Calculated properties

the reaction MoCp(CO)2(NO)* + O* → Mo(cyclo[CCHCHCHCH])(CO)2(NO)* + OH* on Mo(110) precovered with 11.4 O per nm² (1.75 nm² cell) was studied in harmonic transition-state theory on optB88-vdW//rev-vdW-DF2 (remark: the same calculation in rev-vdW-DF2 missed its lab check on clean surfaces' barriers; the layer rearranges into a higher form than its reference, and a lower one may exist; the layer rearranges into a lower form than its reference; the layer has a lower arrangement that the search missed; may be too fast, as any rise to the separated fragments isn't counted), where its log10 of the forward reaction rate per site in s⁻¹ at unit coverages and 200 °C equals -9.1, its log10 of the forward reaction rate per site in s⁻¹ at unit coverages and 300 °C equals -5.2 and its log10 of the forward reaction rate per site in s⁻¹ at unit coverages and 400 °C equals -2.5.
the reaction TiCpCl3* → TiCl3* + (Cp)* on Si/Ti-terminated Ti5Si3(0001) was studied in harmonic transition-state theory on r²SCAN+rVV10//rev-vdW-DF2 (remark: the same calculation in rev-vdW-DF2 missed its lab check on barriers; run without spin, with rev-vdW-DF2's change with spin added; the program warned about an electronic state; it probably has a faster way to split; the saddle is mainly another motion than the bond's breaking), where its log10 k_fwd (s⁻¹) at 200 °C equals -0.9, its log10 k_fwd (s⁻¹) at 300 °C equals 1.6, its log10 k_fwd (s⁻¹) at 400 °C equals 3.4, its log10 k_b (s⁻¹ per site, unit coverages) at 300 °C equals -15.2 and its log₁₀ of the surface reaction probability per collision from the gas phase at 300 °C equals 0.0.
dmap release from adsorbed Al(dmap)(CH3), Al(dmap)(CH3)* → Al(CH3)* + dmap*, on Al-terminated Ni2Al3(10-11) (dmap: 1-dimethylamino-2-propoxide) was studied in harmonic transition-state theory on optB88-vdW//rev-vdW-DF2 (remark: the same calculation in rev-vdW-DF2 missed its lab check on barriers; DFT didn't follow the whole path), where its log10 k_fwd (s⁻¹) at 200 °C equals 2.2, its log10 k_fwd (s⁻¹) at 300 °C equals 4.0, its log10 k_fwd (s⁻¹) at 400 °C equals 5.3 and its log10 k_b (s⁻¹ per site, unit coverages) at 300 °C equals 1.9.
the reaction Ru(cymene)(chd)* → Ru(cyclo[CH2CHCHCHCHCH])(cymene)* + H* on Ru(0001) precovered with 7.5 O per nm² (1.59 nm² cell, chd: 1,3-cyclohexadiene, cymene: p-cymene) was studied in harmonic transition-state theory on RPBE//rev-vdW-DF2 (remark: includes a transfer of charge that depends on the cell, and is probably overstated; may be too fast, as any rise to the separated fragments isn't counted), where its log10 k_fwd (s⁻¹) at 200 °C equals 0.5, its log10 k_fwd (s⁻¹) at 300 °C equals 2.6 and its log10 k_fwd (s⁻¹) at 400 °C equals 4.1.
the dissociation step *Ir(CH2CHCH2)(CO) → *Ir(CO) + *CH2CHCH2 on the (100) facet of Ir was studied in harmonic transition-state theory on r²SCAN+rVV10//rev-vdW-DF2 (remark: the same calculation in rev-vdW-DF2 missed its lab check on barriers), where its log10 k_fwd (s⁻¹) at 200 °C equals 9.2, its log10 k_fwd (s⁻¹) at 300 °C equals 9.9, its log10 k_fwd (s⁻¹) at 400 °C equals 10.4 and its log10 k_b (s⁻¹ per site, unit coverages) at 300 °C equals 9.9.
Ta(CH3O)5(NH3)(ads) → Ta(CH3O)4(NH3)(ads) + CH3O(ads) on ε-TaN(10-11) (N termination) was studied in harmonic transition-state theory on r²SCAN+rVV10//rev-vdW-DF2 (remark: the same calculation in rev-vdW-DF2 missed its lab check on barriers; the barrier may be too low, as DFT didn't follow the whole path), where its log10 k_fwd (s⁻¹) at 200 °C equals 12.7, its log10 k_fwd (s⁻¹) at 300 °C equals 12.8, its log10 k_fwd (s⁻¹) at 400 °C equals 12.8 and its log10 k_b (s⁻¹ per site, unit coverages) at 300 °C equals -1.8.
the formation of AlH2* and N(CH3)2* from AlH2(N(CH3)2)* on the NiAl(100) surface terminated by Al atoms was studied in harmonic transition-state theory on RPBE//rev-vdW-DF2, where its log10 k_fwd (s⁻¹) at 200 °C equals 5.1, its log10 k_fwd (s⁻¹) at 300 °C equals 6.6, its log10 k_fwd (s⁻¹) at 400 °C equals 7.6, its log10 k_b (s⁻¹ per site, unit coverages) at 300 °C equals 4.1 and its log₁₀ of the surface reaction probability per collision from the gas phase at 300 °C equals 0.0.
Within harmonic transition-state theory on r²SCAN+rVV10//rev-vdW-DF2, CF2* → CF* + F* on Rh(100) (remark: the same calculation in rev-vdW-DF2 missed its lab check on barriers) is found to have a log10 k_fwd (s⁻¹) at 200 °C of 10.1, a log10 k_fwd (s⁻¹) at 300 °C of 10.5, a log10 k_fwd (s⁻¹) at 400 °C of 10.9 and a log10 k_b (s⁻¹ per site, unit coverages) at 300 °C of 1.0.
Within harmonic transition-state theory on optB88-vdW//rev-vdW-DF2, the reaction CH3NCH2* → CH3NCH* + H* on Pt(111) (remark: the same calculation in rev-vdW-DF2 missed its lab check on barriers) is found to have a log10 k_fwd (s⁻¹) at 200 °C of 8.2, a log10 k_fwd (s⁻¹) at 300 °C of 9.2, a log10 k_fwd (s⁻¹) at 400 °C of 9.9, a log10 k_b (s⁻¹ per site, unit coverages) at 300 °C of 4.8 and a log₁₀ of the surface reaction probability per collision from the gas phase at 300 °C of 0.0.
the SiHCl3* → SiHCl2* + Cl* elementary reaction on Si-terminated ZrSi2 ((021) facet, axes c < a < b) was studied in harmonic transition-state theory on rev-vdW-DF2 (remark: this method missed its lab check on barriers; the saddle is mainly another motion than the bond's breaking), where its log10 k_fwd (s⁻¹) at 200 °C equals 9.0, its log10 k_fwd (s⁻¹) at 300 °C equals 9.5, its log10 k_fwd (s⁻¹) at 400 °C equals 9.9, its log10 k_b (s⁻¹ per site, unit coverages) at 300 °C equals -3.7 and its log₁₀ of the surface reaction probability per collision from the gas phase at 300 °C equals -3.3.
the reaction SiBr2N(CH3)2* → SiBrN(CH3)2* + Br* on Si-terminated C49-TiSi2(021) (axes a < c < b) was studied in harmonic transition-state theory on optB88-vdW//rev-vdW-DF2 (remark: the same calculation in rev-vdW-DF2 missed its lab check on barriers), where its log10 k_fwd (s⁻¹) at 200 °C equals 11.2, its log10 k_fwd (s⁻¹) at 300 °C equals 11.4, its log10 k_fwd (s⁻¹) at 400 °C equals 11.5 and its log10 k_b (s⁻¹ per site, unit coverages) at 300 °C equals 5.4.
SiH2I2* → SiH2I* + I* on Si-terminated NbSi2(10-12) with 5.2 I nm⁻² preadsorbed (1.53 nm² cell) was studied in harmonic transition-state theory on RPBE//rev-vdW-DF2 (remark: the surface itself rearranges; a lower path, on which other bonds change too, may exist; the reactant is unbound in this method, so this means little), where its log10 k_fwd (s⁻¹) at 200 °C equals -3.6, its log10 k_fwd (s⁻¹) at 300 °C equals -0.8 and its log10 k_fwd (s⁻¹) at 400 °C equals 1.1.
Within harmonic transition-state theory on rev-vdW-DF2, the step in which adsorbed cyclo[C(CH2)CHCHCHCH] gives up H to the Al-terminated ZrAl3(110) surface of the D0_23 phase, leaving cyclo[C(CH2)CCHCHCH]* (remark: this method missed its lab check on barriers) is found to have a log10 k_fwd (s⁻¹) at 200 °C of 0.7, a log10 k_fwd (s⁻¹) at 300 °C of 2.7, a log10 k_fwd (s⁻¹) at 400 °C of 4.2, a log10 k_b (s⁻¹ per site, unit coverages) at 300 °C of 5.5 and a log₁₀ of the surface reaction probability per collision from the gas phase at 300 °C of 0.0.
the reaction C2H2* → 2 CH* on Ru/Si-terminated CsCl-type RuSi(110) precovered with 14.4 Si per nm² (0.97 nm² cell) was studied in harmonic transition-state theory on r²SCAN+rVV10//rev-vdW-DF2 (remark: the same calculation in rev-vdW-DF2 missed its lab check on clean surfaces' barriers; the surface itself rearranges; an adsorbed state may be short-lived; the barrier may be too high, as the path starts above the reactants' lowest state), where its log10 k_fwd (s⁻¹) at 200 °C equals -6.2, its log10 k_fwd (s⁻¹) at 300 °C equals -2.7, its log10 k_fwd (s⁻¹) at 400 °C equals -0.3 and its log10 k_b (s⁻¹ per site, unit coverages) at 300 °C equals -11.4.
Within harmonic transition-state theory on optB88-vdW//rev-vdW-DF2, the H2O* + Br* → HBr* + OH* step on the (110) facet of tetragonal-phase MoSi2 with Mo/Si termination (remark: the same calculation in rev-vdW-DF2 missed its lab check on barriers) is found to have a log10 of the forward reaction rate per site in s⁻¹ at unit coverages and 200 °C of 3.6, a log10 of the forward reaction rate per site in s⁻¹ at unit coverages and 300 °C of 5.0, a log10 of the forward reaction rate per site in s⁻¹ at unit coverages and 400 °C of 6.0 and a log10 k_b (s⁻¹ per site, unit coverages) at 300 °C of 12.7.
the reaction AlH(CH3)2* → AlH(CH3)* + CH3* on Al-terminated RuAl(100) precovered with 22.3 Ru per nm² (1.07 nm² cell) was studied in harmonic transition-state theory on optB88-vdW//rev-vdW-DF2 (remark: the same calculation in rev-vdW-DF2 missed its lab check on clean surfaces' barriers; a bond is so stretched that an adsorbate may be little more than its pieces; the program warned about an electronic state; an adsorbed state may be short-lived; it may split as it lands; the layer has a lower arrangement that the search missed; the layer is metastable; further bonds break past the saddle), where its log10 k_fwd (s⁻¹) at 200 °C equals 12.5, its log10 k_fwd (s⁻¹) at 300 °C equals 12.6 and its log10 k_fwd (s⁻¹) at 400 °C equals 12.7.